First-principles data

Task: estimate the TASK result for interstitial H near the interface of amorphous Y2O3 on amorphous SiO2 (2.0 Å into the amorphous SiO2 from interface 1, bonded to 1 O at charge +1, bonded to 1 Si at charge -1) (remark: one site in one model; a metastable level in HSE06; includes a wider rearrangement of the stack; the H stays a proton, with its electrons on the stack's own atoms; the same calculation in HSE06 missed its lab check).
Answer: trap energy E_T − E_V for the +1/0 transition, with respect to the a-Y2O3 valence band 4.22 eV